HSE06 on r2SCAN+rVV10 geometries run on Zn and Ti co-doped wurtzite AlN (8.33% and 8.33% of cation sites, respectively), (0001) film at +2% biaxial strain, one quasi-random Al40Zn4Ti4N48 cell (remark: this method missed its lab check) finished: calculated bandgap (counting any defect levels) = 2.90 eV
CCSD(T)//PBE0-D3(BJ) run on gas-phase reaction Si2Cl6 + NH3 → SiCl3(NH2) + SiHCl3 (remark: not checked against measurements; the barrier from the reactants' complex may be much higher) finished: ΔH‡ (298 K), one step, relative to separated reactants = 138.3 kJ/mol
rev-vdW-DF2 run on Ru(CH₃NC(CH₃)NCH₂)* → Ru* + CH₃NC(CH₃)NCH₂* on Ru(101̄5) (remark: the barrier may be too low, as DFT didn't follow the whole path) finished: breaking Ru-N bond distance at the TS = 2.75 angstrom, ν_imag of the transition state (magnitude, slab frozen) = 106 cm⁻¹, total net Bader charge of the adsorbed species in the TS geometry = -0.61 e, ΔE_ZPE‡ for the forward reaction = -0.05 eV
r2SCAN+rVV10 run on hydrogenated amorphous silicon carbonitride (SiCN:H) with 39% H (modelled as Si36N22C28H54), reaction Si-H + NH3 → Si-NH2 + H2 of one molecule with one Si-H bond, at one 1.49 Å bond picked for a low product, with the attacked Si bonded to 1 H, 2 N and 1 C, and the leaving H to 1 Si (remark: this method missed its lab check on reaction energies; the glass is a bond-switching model) finished: reaction energy ΔE (from the isolated molecule and bare glass, byproduct released as gas, negative if favorable) = -0.71 eV
DFT (r2SCAN) run on In₂O₃ in the amorphous phase, In atom (bonded to 5 O; to 6 O without the defect; 2.63 Å from the defect) at an O vacancy holding one H (charge +1; as H on metal; the missing O was bonded to 4 In; nearest metals In at 2.2 Å, In at 2.2 Å, In at 2.4 Å, In at 2.6 Å and In at 3.6 Å) (remark: such values missed their lab check, which had only other elements; a learned potential made the glass; includes a lasting rearrangement of the glass) finished: ¹¹⁵In quadrupole coupling C_Q (eQV_zz/h) = 193 MHz, quadrupolar asymmetry parameter ηQ = 0.89
PBE0-D3(BJ)//ωB97X-D3(BJ) run on dissociative electron attachment to gas-phase ZrFCl₃ yielding ZrCl₃⁻ + F (remark: not checked against measurements; a ground state's spin is unsure) finished: thermochemical threshold at 0 K = 5.08 eV
DFT (r2SCAN) run on amorphous In-Ga-Zn oxide (In:Ga:Zn = 2:2:1), O atom (bonded to 1 Ga and 2 Zn at 1.83 to 1.93 Å), defect-free, quenched sample 7 (remark: such values missed their lab check; a learned potential made the glass) finished: ¹⁷O NMR quadrupolar coupling parameter C_Q = 4.72 MHz, quadrupolar asymmetry parameter ηQ = 0.22
r2SCAN+rVV10 on rev-vdW-DF2 geometries run on Ge(100)-(2×1), with one H on each dimer atom, ordered monolayer of the alkyne C20H38 (Ge-H* + R-C≡CH → Ge-CH=CHR*, R = octadecyl), 3.13 molecules per nm², 1 per cell (remark: this kind of calculation missed its lab check; such changes were mostly too negative) finished: work function shift ΔΦ on coating (vacuum-level step, excluding band bending) = -0.78 eV
RPBE//r2SCAN+rVV10 run on Pt(111), with a quarter layer of O in fcc hollows (2×2), reaction Ru(dmbd)(CO)3 → Ru(dmbd)(CO)2* + CO* (dissociative adsorption; dmbd = 2,3-dimethylbutadiene), 1.07 nm² cell (remark: not checked against measurements; its electronic state is in doubt) finished: reaction energy at the most stable site found, from separated reactants to product = -0.17 eV
LAK on r2SCAN geometries run on InGaZnO₄ in the amorphous phase, O atom (bonded to 1 In, 1 Ga and 1 Zn; 3.48 Å from the defect) at interstitial H (charge +1; as a hydroxyl; nearest metals Zn at 2.3 Å, In at 2.5 Å, In at 2.6 Å, Ga at 2.8 Å and Zn at 3.0 Å) (remark: such values missed their lab check; a learned potential made the glass) finished: ¹⁷O NMR quadrupolar coupling parameter C_Q = 5.07 MHz
r2SCAN-D4//ωB97X-D3(BJ) run on gas-phase dissociative attachment (e + AuCl(CO) → CO + AuCl⁻) (remark: not checked against measurements) finished: thermochemical threshold at 0 K = 0.45 eV
LDA on r2SCAN+rVV10 geometries run on R3c Li₀.₉₀₉Na₀.₀₉₁NbO₃ with a 180° domain wall on (112̄0), the Y wall, one random arrangement of 220 sites (remark: not checked against measurements) finished: EDW = 114 mJ/m², mean barrier for sideways motion of the flat domain wall by one step = 26 mJ/m²
detailed balance with unit sticking on r2SCAN+rVV10//rev-vdW-DF2 run on Al(CH₃)F₂ adsorbed on the Rh(111) surface (remark: the same calculation in rev-vdW-DF2 missed its lab check on binding energies; some starts fell apart, so it may be short-lived; the slab's lower magnetic state isn't used) finished: desorption rate constant at 200 °C, log10(k/s⁻¹) = 0.2, desorption rate constant at 300 °C, log10(k/s⁻¹) = 3.1, desorption rate constant at 400 °C, log10(k/s⁻¹) = 5.0
HSE06-D3(BJ)//r2SCAN+rVV10 run on glassy AlOF, reaction Al* + 3 F* + 2 CH3OH(g) → Al vacancy + AlF(OCH3)2(g) + 2 HF(g) at a top Al atom (originally bonded to 4 F and 2 O), in a rebuilt form of the surface, 1.39 nm² cell (remark: r2SCAN+rVV10 missed its lab check on which materials etch; one site of one small amorphous model) finished: ΔE_overall per atom removed = 6.22 eV
rev-vdW-DF2 run on AlH₃I* → AlH₃* + I* step on the Al-terminated γ-TiAl(110) slab (remark: this method missed its lab check; a bond is so stretched that an adsorbate may be little more than its pieces) finished: intrinsic activation energy of the surface step, from the adsorbed reactant = 0.52 eV
RPBE + transition-state theory with a kT/h prefactor run on regular near-interface C-C bond in SiO₂/polar-face 4H-SiC (model 4), 1.1 Å into the 4H-SiC from interface 1, the Si face, (0001), of 4H-SiC against SiO2, total charge 0, reaction: C-C + HCl → C-Cl + H-C (remark: one path at one site in one model; not checked against measurements) finished: log10 of the forward rate constant (s⁻¹) from the ZPE-corrected barrier at 125 °C = -43.7, log10 of the forward rate constant (s⁻¹) from the ZPE-corrected barrier at 400 °C = -20.4
harmonic transition-state theory on optB88-vdW//rev-vdW-DF2 run on the reaction CH2C(CH2)N* → CH2CN* + CH2* on Ni-terminated δ-Ni2Si(100) (axes b < a < c) (remark: the same calculation in rev-vdW-DF2 missed its lab check on barriers) finished: base-10 logarithm of the forward reaction rate constant in s⁻¹ at 200 °C = -1.3, base-10 logarithm of the forward reaction rate constant in s⁻¹ at 300 °C = 1.2, base-10 logarithm of the forward reaction rate constant in s⁻¹ at 400 °C = 3.0, common logarithm of the rate constant of the back reaction in s⁻¹ per site, at 300 °C and unit coverages = 2.9
ωB97X-D3(BJ) run on product complex of the gas-phase ligand exchange Cu(acac)2 + AlH3 → CuH(acac) + AlH2(acac), doublet; acac: acetylacetonate finished: S_rel (298 K, 1 bar, separated reactants as zero) = -139.6 J/(mol K), additional inter-reactant Cu–Al bond distance = 2.77 angstrom, Mayer bond order of the additional Cu–Al bond between the two reactants = 0.25, additional inter-reactant Cu–H bond distance = 1.67 angstrom, Mayer bond order of the additional Cu–H bond between the two reactants = 0.43, additional inter-reactant O–Al bond distance = 1.93 angstrom
PBEsol on HSE06 geometries run on Si, substitutional silver dopant complexed with a hydrogen interstitial (Ag_{Si}–Hᵢ), charge +1, spin 1/2, about C1 symmetry, nucleus: Si with 4 Si at 2.36 to 2.37 Å, 3.76 Å from the atom with the most spin finished: Voronoi atomic spin population ρ = 0.028 electrons
r2SCAN-D4/SMD//B3LYP-D4 with no outer waters run on aqueous conversion of [HfF3(OH)2(H2O)]⁻ (octahedral, singlet) to [HfF3(OH)2(H2O)2]⁻ (pentagonal bipyramidal, singlet), balanced by liquid water (remark: not checked against measurements) finished: change in standard Gibbs free energy at 25 °C = 27.0 kJ/mol
scalar-relativistic r2SCAN run on neutral C atom interacting with a neutral Te atom in vacuum, lowest electronic state found, relative to the separate atoms (remark: not checked against measurements) finished: interaction energy at a separation of 0.45 Å = 908.3 eV, interaction energy at a separation of 0.5 Å = 679.6 eV, interaction energy at a separation of 0.6 Å = 388.8 eV, interaction energy at a separation of 0.7 Å = 231.5 eV, interaction energy at a separation of 0.8 Å = 144.2 eV, interaction energy at a separation of 0.9 Å = 93.17 eV
ωB97M-V//r2SCAN+rVV10 run on α-AlF3(01-12) at its fivefold site, reaction Al* + 3 F* + 3 Sn(acac)2(g) → Al vacancy + Al(acac)3(g) + 3 SnF(acac)(g) at a top Al atom (originally bonded to 5 F), 1.92 nm² cell (remark: r2SCAN+rVV10 missed its lab check on which materials etch) finished: ΔE_overall per atom removed = 3.68 eV
DFT (r2SCAN) run on zinc blende ZnS, substitutional antimony on the sulfur site (Sb_{S}) (remark: this charge state isn't settled) finished: Bader charge on Sb for defect charge state q = +2 = 0.12 e
HSE06 ΔSCF on r2SCAN+rVV10 geometries run on amorphous HfO₂ surface with OH at an areal density of 6.7 nm⁻², surface Hf atom (bonded to 6 O, and to O of the adsorbate; 3.2 Å below the adsorbate-free surface's top heavy atom) beside intact adsorbed iPrOH, coverage 0.84 per nm² (remark: its lab check passed, but had no case like this; one small patch, and a learned potential made the glass; its calibration, in a metal, may not carry over; less sure for a transition metal in a compound) finished: Hf 4f7/2 core-electron binding energy (CEBE) from the adsorbate-free substrate's vacuum level on a scale anchored to one measured line = 20.79 eV
ωB97X-D3(BJ) run on gas-phase oxidative addition MoCp2 + SiH2Cl2 → Mo(SiH2Cl)Cp2Cl finished: ΔSr(T = 298 K, P = 1 bar) = -206.5 J/(mol K), ΣZPE(products) − ΣZPE(reactants) = 15.9 kJ/mol
HSE06 + Boltzmann transport with a constant mean free path run on TaRuTe4 (space group Pmn21), r2SCAN structure, axes a < b < c (remark: the same calculation in r2SCAN missed its lab check; without dispersion, so weakly bound layers or chains may lie too far apart; a component's sign depends on the scattering that is assumed; so anisotropic that a polycrystal's value can lie far from the mean) finished: ordinary low-field Hall coefficient RH for B ∥ a at 295 K (negative for electrons) = 71.0 ×10⁻¹⁰ m³/C, 295 K ordinary Hall coeff. (low field, B along b, − for electrons, + for holes) = -1.76 ×10⁻¹⁰ m³/C, ordinary Hall resistivity per unit field ρH/B at 295 K for weak B along c (negative for electron-like conduction) = -0.976 ×10⁻¹⁰ m³/C, ordinary RH at 295 K (low-field limit, directional average, negative if electron-like) = 22.8 ×10⁻¹⁰ m³/C
ωB97M-V//ωB97X-D3(BJ) run on reaction MoCl₃(NH₂)(g) → MoCl₂(NH₂)(g) + Cl(g) (remark: not checked against measurements) finished: bond cleavage energy at 0 K = 3.31 eV
optB88-vdW run on C (space group P63/mmc), graphitic structure, in tension along [10-10], other stresses relaxed (remark: the same calculation in r2SCAN+rVV10 missed its lab check) finished: theoretical tensile strength, taken at the first true-stress peak = 99.6 GPa
DFT (r2SCAN) run on amorphous In-Zn mixed oxide with a molar In-to-Zn ratio of 1:1, Zn atom (neighbours O at 1.85, 1.89 and 1.94 Å; nearest metal Zn at 2.93 Å; 2.16 Å from the defect) at an O vacancy (charge +2; the missing O was bonded to 1 In and 3 Zn; nearest metals Zn at 2.0 Å, Zn at 2.2 Å, Zn at 2.5 Å, In at 2.6 Å and Zn at 3.4 Å) (remark: not checked against measurements; a learned potential made the glass; without the cell's charged background, about 0.2 eV higher per unit of positive charge; with the core hole its sign may differ) finished: Zn 1s BE shift (initial state only) vs. mean Zn BE of the defect-free film = 1.11 eV, defect-induced initial-state shift in the Zn 1s binding energy of the same atom = 1.10 eV
DFT-PBEsol run on AuAl (space group P2₁/m), gold vacancy (V_{Au}), cell with β = 92° (remark: the same calculation in r2SCAN missed its lab check on diffusion in compounds; a lower path may exist; the path runs obliquely to this direction) finished: Em across (100) = 1.32 eV, total diffusion activation energy, E_form + E_mig, across (100) in the stoichiometric crystal at 300 °C = 2.23 eV, Em across (001) = 1.32 eV, total diffusion activation energy, E_form + E_mig, across (001) in the stoichiometric crystal at 300 °C = 2.23 eV
ωB97M-V//ωB97X-D3(BJ) run on GeH₃⁻ + GeH₃ channel of DEA to gaseous Ge₂H₆ (remark: not checked against measurements) finished: thermochemical threshold at 0 K = 1.27 eV
r2SCAN + defect scattering theory run on Al6Re (space group Cmcm), interstitial N (remark: not checked against measurements; only the initial slope, as a whole at.% may add far less) finished: average residual resistivity per at.% over crystal directions, dilute limit = 45.3 μΩ cm per at.%, a-axis residual resistivity per atomic percent in the dilute limit = 67.1 μΩ cm per at.%, dilute-limit defect resistivity per at.% for current along b = 35.3 μΩ cm per at.%, residual resistivity increase per at.% of defects along [001], dilute limit = 33.4 μΩ cm per at.%